Calculated properties

Task: estimate the ωB97M-V//ωB97X-D3(BJ) result for gaseous HfH(NMe2)3 (name: tris(dimethylamido)hydridohafnium).
Answer: N 2p share of the orbital emptied by vertical ionization 68 %, H 1s share of the orbital emptied by vertical ionization 19 %, Hf 5d share of the orbital emptied by vertical ionization 8 % and root-mean-square radius of the orbital emptied by vertical ionization 1.6 Å

Task: estimate the ωB97M-V//ωB97X-D3(BJ) result for gaseous Hdmamp (name: 1-dimethylamino-2-methyl-2-propanol).
Answer: N 2p share of the orbital emptied by vertical ionization 63 %, H 1s share of the orbital emptied by vertical ionization 19 %, C 2p share of the orbital emptied by vertical ionization 9 % and root-mean-square radius of the orbital emptied by vertical ionization 1.6 Å

Task: estimate the ωB97M-V//ωB97X-D3(BJ) result for gaseous HfCp(NMe2)3 (name: (cyclopentadienyl)tris(dimethylamido)hafnium).
Answer: N 2p share of the orbital emptied by vertical ionization 71 %, H 1s share of the orbital emptied by vertical ionization 16 %, C 2p share of the orbital emptied by vertical ionization 8 % and root-mean-square radius of the orbital emptied by vertical ionization 2.1 Å

Task: estimate the ωB97M-V//ωB97X-D3(BJ) result for gaseous WF5(NEt2) (name: (diethylamido)pentafluorotungsten).
Answer: N 2p share of the orbital emptied by vertical ionization 52 %, W 5d share of the orbital emptied by vertical ionization 14 %, C 2p share of the orbital emptied by vertical ionization 13 %, F 2p share of the orbital emptied by vertical ionization 12 %, H 1s share of the orbital emptied by vertical ionization 6 % and root-mean-square radius of the orbital emptied by vertical ionization 1.8 Å

Task: estimate the ωB97M-V//ωB97X-D3(BJ) result for gaseous GeF4(NH3) (name: amminetetrafluorogermanium).
Answer: N 2p share of the orbital emptied by vertical ionization 48 %, F 2p share of the orbital emptied by vertical ionization 46 %, N 2s share of the orbital emptied by vertical ionization 4 % and root-mean-square radius of the orbital emptied by vertical ionization 1.7 Å

Q: What does ωB97M-V//ωB97X-D3(BJ) give for gaseous ZrCl3(NH2) (name: amidotrichlorozirconium)?
A: The N 2p share of the orbital emptied by vertical ionization is 77 %, the Cl 3p share of the orbital emptied by vertical ionization is 16 %, the Zr 4d share of the orbital emptied by vertical ionization is 6 % and the root-mean-square radius of the orbital emptied by vertical ionization is 1.7 Å.

Task: estimate the ωB97M-V//ωB97X-D3(BJ) result for gaseous GeF2(NH2)2 (name: diaminodifluorogermane).
Answer: N 2p share of the orbital emptied by vertical ionization 92 %, F 2p share of the orbital emptied by vertical ionization 4 % and root-mean-square radius of the orbital emptied by vertical ionization 1.8 Å

Q: What does ωB97M-V//ωB97X-D3(BJ) give for gaseous Si(NMe2)2 (name: bis(dimethylamido)silicon)?
A: The N 2p share of the orbital emptied by vertical ionization is 46 %, the Si 3s share of the orbital emptied by vertical ionization is 18 %, the Si 3p share of the orbital emptied by vertical ionization is 17 %, the H 1s share of the orbital emptied by vertical ionization is 10 %, the C 2p share of the orbital emptied by vertical ionization is 4 % and the root-mean-square radius of the orbital emptied by vertical ionization is 2.0 Å.